compound; space group; case; method; remark; result; measured
rhombohedral ordered RuGe₀.₂₅Si₀.₇₅; R3, rhombohedral; -; r²SCAN; -; "lattice constant a 6.685 Å; lattice constant c 8.292 Å"; -
wurtzite InN; P63mc; (11-20) surface, 7.2 Å film; PBE+D3(BJ); -; ionization energy 5.33 eV; -
Ag2S; Cmcm; under -1% of biaxial strain in the (001) plane; GGA-PBEsol; -; "calculated widest gap near the Fermi level 1.029 eV; calculated gap between filled and empty levels 1.029 eV"; unstrained Ag2S (P21/c): band gap = 0.9 eV (300 K)
orthorhombic NbMo₃S₈; Imm2, orthorhombic; N incorporated on the S sublattice (NS) (site 4 of 4), doped with 6.25% nitrogen; GFN1-xTB (tight binding); doubtful: the average over energy may be far from the value at the Fermi level itself, and can even change the other way; density of states within about 0.4 eV of the Fermi level 0.314 states/eV per atom; -
Ta2VSi6; C222; -; PET-MAD-S 1.6 (machine-learned potential); without LO-TO splitting; highest zone-center phonon frequency 424 cm-1; -
orthorhombic Ga₂AlAs₂Sb; Imm2, orthorhombic; -; HSE; -; "calculated widest gap near the Fermi level 1.218 eV; calculated gap between filled and empty levels 1.218 eV"; -
SnCdSSe; R3m; sheet, 2 layers; rev-vdW-DF2; doubtful; electron affinity 4.64 eV; -
tetragonal CuCoAl₂; P4/mmm, tetragonal; (1 1 0)-oriented surface, film thickness 4.0 Å; LDA; -; work function 4.93 eV; -
trigonal yttrium oxyselenide (Y₂O₂Se); P3̄m1, trigonal; (112̄0)-oriented surface, film thickness 7.7 Å; LDA; -; electron affinity 2.70 eV; -
tetragonal ordered Ba₀.₅Sr₀.₅NbO₃; P4/mmm, tetragonal; -; LDA; -; density of states within about 0.4 eV of the Fermi level 0.245 states/eV per atom; -
NiCuAg; Cmcm; -; EAM (force field); -; volume 13.8 Å³/atom; -
B2 MgSc; Pm3̄m, cubic; -; GGA-PBEsol; -; volume 22.6 Å³/atom; -
Janus SnSSe; -; ultrathin sheet, 3-layer stack; LDA; -; calculated smallest direct gap 1.023 eV; -
hcp titanium; -; (0001)-oriented surface, film thickness 18.3 Å; GGA-PBE; -; work function 4.45 eV; work function = 4.45 eV (hcp, (0001) face)
α-lead(II) oxide; P4/nmm, tetragonal; ultrathin sheet, 3-layer stack; rev-vdW-DF2; -; calculated band gap 1.71 eV; bulk PbO (tetragonal, P4/nmm): band gap = 1.9 eV (indirect)
InGaN2; -; (11-20) film, about 8 Å thick (on the ordered crystal's own axes), with Al for the outermost In; LDA; -; "mean distance to the nearest neighbour 1.898 Å; height between the outermost atoms 6.655 Å; distance from a replaced site to the nearest atom of the rest of the film 1.788 Å"; -
orthorhombic Fe₄PtNi₃; Cmmm, orthorhombic; Ir incorporated on the Pt sublattice (IrPt), 1 out of 4; GGA-PBE; -; "density of states within about 0.4 eV of the Fermi level 0.813 states/eV per atom; spin polarisation near the Fermi level -35.73 %; net spin moment of the cell 52.02 μB; largest spin moment on one atom 2.737 μB"; -
Ni20B6Sn3; Fm-3m; neutral Ni vacancy (14-fold site), 29-atom cell, from the pure elements; LDA; doubtful: it includes the strain energy of another functional's geometry; formation energy 1.35 eV; -
orthorhombic W₂MoSi₆; C222, orthorhombic; (0 0 1)-oriented surface, film thickness 6.6 Å; GGA-PBEsol; -; work function 4.39 eV; -
tetragonal cobalt chloride (CoCl₂); I4̄2d, tetragonal; In incorporated on the Co sublattice (InCo), 1 out of 10; GGA-PBE; -; "net spin moment of the cell 2.007 μB; largest spin moment on one atom 2.324 μB"; -
tetragonal Cs₂SnPbCl₆; P4/mmm, tetragonal; -; MACE-MPA-0 (machine-learned potential); -; energy of mixing from CsPbCl3 and CsSnCl3 in the Pm-3m structure 2.143 meV/atom; -
rhombohedral ordered Hg₀.₅Zn₀.₅Se₀.₅Te₀.₂₅S₀.₂₅; R3m, rhombohedral; (112̄0)-oriented surface, film thickness 4.3 Å; GGA-PBE; -; electron affinity 3.94 eV; -
tetragonal SrCoNiAs₂; I4̄m2, tetragonal; -; SevenNet-l3i5 (machine-learned potential); -; lowest optical phonon at the zone centre (negative if imaginary) 50.66 cm⁻¹; -
orthorhombic Hf₂TiC₃; Cmmm, orthorhombic; -; r²SCAN; -; calculated band gap 0.00 eV; -